Calculated properties

Task: estimate the B3LYP-D4/C-PCM result for the first transition state in the aqueous oxidation of the Si-Si bond of SiH2(SiH3)-SiH3 (a cluster model of silicon) by H2O2 with F⁻ (3 further explicit waters, etchant at 1 mol/L, its parts already together, multistep oxidation; at this point: Si-O forms and 2 H transfers).
Answer: d(Si–Si) for the bond to the leaving group 2.349 Å and magnitude of the imaginary wavenumber 116 cm⁻¹

Task: estimate the B3LYP-D4/C-PCM result for the third transition state in the aqueous cleavage of the Si-Si bond of SiH(OSiH3)2-SiH3 (a cluster model of silicon's native oxide) by water (3 further explicit waters, in pure water, associative path; at this point: 2 H transfers).
Answer: d(Si–Si) for the bond to the leaving group 4.068 Å and magnitude of the imaginary wavenumber 586 cm⁻¹